Calculated properties

compound  symmetry  theory  result
PdAuO2  P6_3/mmc, no. 194  DFT (r2SCAN)  shear modulus 26.5 GPa; Young's modulus 75.3 GPa; universal anisotropy index 1.6
V2O4(OH)  C2/m, no. 12  r2SCAN+U shifted to the HSE06 gap  calculated onset above band gap 0.12 eV; direct absorption at 589 nm 9.7 per μm